Re replacing Sc in zircon-type ScVO4 (1-in-6 replacement) was studied in DFT-PBEsol (remark: doubtful: the moment doesn't fit the electron count, so bands are partly filled on this k-mesh), where its net spin magnetisation per cell equals 0.667 μ_B and its max. atomic spin moment ms equals 0.297 μ_B.